Computed values

Q: What does rev-vdW-DF2 give for the reaction MoI4* → MoI3* + I* on Si-terminated tetragonal MoSi2(112) precovered with 7.3 H per nm² (1.24 nm² cell) (remark: the surface itself rearranges; the layer rearranges into a higher form than its reference, and a lower one may exist)?
A: The Mo-I distance in the transition state (breaking bond) is 3.64 Å, the magnitude of the transition state's imaginary frequency (rigid slab) is 40 cm-1, the net Bader charge on the adsorbate in the transition state is -0.87 e and the zero-point correction to the forward barrier is -0.01 eV.